Computed values

According to PBEsol+U, ZnCr2O2Se2 (Cm) (ferromagnetic configuration) has a net magnetic moment of 0.86 μB/atom. At the PBEsol level, cubic BaSnO3 (Pm-3m) (+1% uniaxial strain along [001], other dimensions held) shows an energy relative to the unstrained cell of 1.018 meV/atom and a uniaxial stress, positive in tension of 2.692 GPa. According to PET-OMat-S (machine-learned potential), Sr3Nb2S7 (C2/m) (1 GPa) has a volume of 23.7 Å³/atom. At the PET-MAD-S 1.6 (machine-learned potential) level, In2Ga3As5 (R3m) (+2% (0001) biaxial strain) shows an energy relative to the unstrained cell of 7.376 meV/atom and a mean in-plane stress, positive in tension of 2.347 GPa.